Computed values

1. gas-phase dissociative electron attachment e⁻ + InEt3 → InEt2⁻ + C2H5: B2GP-PLYP-D3(BJ)//ωB97X-D3(BJ) (remark: not checked against measurements) thermodynamic threshold (T = 0 K) 1.13 eV
2. gas-phase reaction e + Te(NH<sub>2</sub>) → NH<sub>2</sub>⁺ + Te + 2e: CCSD(T)//ωB97X-D3(BJ) (remark: not checked against measurements) thermodynamic threshold (T = 0 K) 13.29 eV